First-principles data

| formula | theory | remark | result |
|---|---|---|---|
| substitutional S on the Se site in freestanding 1T-HfSe2 monolayer | HSE06 hybrid DFT | not checked against measurements | formation energy when neutral (from α-S and solid Se) -0.34 eV |
| Si on S's site in free-standing monolayer 1T-HfS2 | r²SCAN+rVV10 | a lower bound, as the guest's own compounds aren't counted; not checked against measurements | ΔE_f, neutral charge state, Hf-rich, Si supplied by diamond-cubic Si 2.72 eV; ΔE_f, neutral charge state, S-rich, Si supplied by diamond-cubic Si 5.32 eV |
| Ge substitutional at the Ga site of freestanding single-layer GaTe | r²SCAN+rVV10 | a lower bound, as the guest's own compounds aren't counted; not checked against measurements | ΔE_f, neutral charge state, Ga-rich, Ge supplied by diamond-cubic Ge 1.59 eV; ΔE_f, neutral charge state, Te-rich, Ge supplied by diamond-cubic Ge 0.88 eV |
| substitutional N on the S site in freestanding 1T-PtS2 monolayer | HSE06 hybrid DFT | a hybrid suits the metal reservoir poorly; a lower bound, as the guest's own compounds aren't counted; not checked against measurements | formation energy at q = 0 under platinum-rich conditions with N2 gas as the nitrogen source 2.63 eV; formation energy at q = 0 under sulfur-rich conditions with N2 gas as the nitrogen source 3.35 eV |
| Nb_Mo in free-standing monolayer 2H-MoS2 | rev-vdW-DF2 | not checked against measurements | ΔH_f of the neutral defect from bcc Nb and bcc Mo -0.22 eV |
| isolated indium adatom on an unsupported phosphorene monolayer | r²SCAN+rVV10 | depends on the cell's size; a carrier spreads over the cell; not checked against measurements | E^f[X^0] with μ_In fixed at bulk elemental In 0.83 eV |
| vanadium on B's site in free-standing monolayer h-BN | rev-vdW-DF2 | depends on the cell's size; not checked against measurements | neutral defect formation energy referenced to bcc V and α-B 4.83 eV |
| Y adatom on free-standing monolayer 2H-WS2 | r²SCAN+rVV10 | the same atoms are lower as another defect; not checked against measurements | E_form of the neutral defect relative to bulk hcp Y 2.30 eV |
| S on Se's site in free-standing monolayer 1T-SnSe2 | HSE06 hybrid DFT | a lower bound, as the guest's own compounds aren't counted; not checked against measurements | neutral-state formation energy at Sn-rich chemical potentials, with alpha-phase sulfur as the S source -0.66 eV; neutral-state formation energy at Se-rich chemical potentials, with alpha-phase sulfur as the S source -0.05 eV |
| Cl_Se in free-standing monolayer 2H-WSe2 | HSE06 hybrid DFT | a lower bound, as the guest's own compounds aren't counted; not checked against measurements | formation energy at q = 0 under tungsten-rich conditions with Cl2 gas as the chlorine source 0.51 eV; formation energy at q = 0 under selenium-rich conditions with Cl2 gas as the chlorine source 1.49 eV |
| interstitial Li inside the layer in free-standing monolayer 2H-MoTe2 | HSE06 hybrid DFT | the same atoms are lower as another defect; not checked against measurements | neutral-state formation energy with body-centred cubic lithium as the reference phase 0.99 eV |
| P on Se's site in free-standing monolayer 2H-MoSe2 | r²SCAN+rVV10 | a lower bound, as the guest's own compounds aren't counted; not checked against measurements | neutral-defect formation energy (molybdenum-rich, P from black phosphorus) 0.49 eV; neutral-defect formation energy (selenium-rich, P from black phosphorus) 1.52 eV |
| interstitial W inside the layer in free-standing monolayer 2H-WTe2 | HSE06 hybrid DFT | not checked against measurements | neutral-state formation energy with body-centred cubic tungsten as the reference phase 2.34 eV; formation energy at q = 0 under tungsten-rich conditions 2.34 eV; formation energy at q = 0 under tellurium-rich conditions 2.73 eV |
| C on S's site in free-standing monolayer PdS2 (pentagonal) | rev-vdW-DF2 | not checked against measurements | formation energy when neutral (from graphite and α-S) 2.49 eV |
| C on Se's site in free-standing monolayer 1T-PtSe2 | rev-vdW-DF2 | depends on the cell's size; a lower bound, as the guest's own compounds aren't counted; not checked against measurements | neutral formation energy, Pt-rich, with C from graphite 3.15 eV; neutral formation energy, Se-rich, with C from graphite 3.59 eV |
| N on S's site in free-standing monolayer 1T-SnS2 | rev-vdW-DF2 | a lower bound, as the guest's own compounds aren't counted; not checked against measurements | formation energy at q = 0 under tin-rich conditions with N2 gas as the nitrogen source 2.22 eV; formation energy at q = 0 under sulfur-rich conditions with N2 gas as the nitrogen source 2.77 eV |
| substitutional In on the Ge site in a freestanding puckered GeS monolayer | HSE06 hybrid DFT | not checked against measurements | formation energy when neutral (from solid In and diamond-structure Ge) 0.19 eV |
| Au adatom on freestanding monolayer buckled arsenene | HSE06 hybrid DFT | not checked against measurements | E_form (neutral, fcc Au reference) 1.77 eV |
| an adatom of Cl on free-standing monolayer GaS | r²SCAN+rVV10 | not checked against measurements | E_f(q = 0), Cl2 gas reference 0.05 eV |
| an adatom of In on free-standing monolayer InSe | r²SCAN+rVV10 | depends on the cell's size; not checked against measurements | E^f[X^0] with μ_In fixed at bulk elemental In 1.32 eV; formation energy at q = 0 under indium-rich conditions 1.32 eV; formation energy at q = 0 under selenium-rich conditions 2.52 eV |
| C substitutional at the Se site of freestanding single-layer GaSe | r²SCAN+rVV10 | not checked against measurements | formation energy when neutral (from graphite and solid Se) 4.32 eV |
| an adatom of F on free-standing monolayer 1T-ZrS2 | rev-vdW-DF2 | depends on the cell's size; not checked against measurements | E_f(q = 0), F2 gas reference -1.87 eV |
| O_ad on the S-terminated surface of free-standing monolayer MoSSe (Janus 2H) | HSE06 hybrid DFT | not checked against measurements | E_f(q = 0), O2 gas reference -0.34 eV |